First-principles data

Sc6PtTe2 in P-62m, (10-10) surface, 6.7 Å film by GGA-PBEsol => γ_surf 1.02 J/m²
PdIr2Si2 (100) in P4/mbm, No. 127, 14.0 Å film by HSE (remark: doubtful: it includes the strain energy of another functional's geometry) => γ_surf 2.33 J/m²